Within DFT (r2SCAN), N on O's site in amorphous InGaZnO4 (cooled at 270 K/ps) (at an O site originally bonded to Ga at 1.88 Å, In at 2.08 Å, Zn at 2.28 Å, In at 2.36 Å) (remark: a learned potential made the glass; not checked against measurements, and a related check on crystals missed; one site in one model) is found to have a reaction energy ΔE for V_O (charge 0) + ½N2 → filled site (charge -1) with E_F at the conduction band minimum (negative if favourable) of 0.64 eV and a reaction energy ΔE for V_O (charge +2) + ½N2 → filled site (charge -1) with E_F at the conduction band minimum (negative if favourable) of 0.46 eV.